Computed values

Crystal & Symmetry & Case & Method & Result \\
\hline
Al1 Ga3 Se3 Te1 & #156 & biaxial ε∥ = +0.5%, (0001) plane & LDA & calculated smallest direct gap 0.384 eV \\
Zr2Ni3 & Cmce & - & HSE06 & bulk modulus 159 GPa \\
Cd3 Pb1 S3 Se1 & #123 & - & PET-OMat-S (machine-learned potential) & volume 23.2 Å³/atom \\
Cr6 Fe1 Pd5 & #71 & - & PET-OMat-S (machine-learned potential) & volume 14.0 Å³/atom \\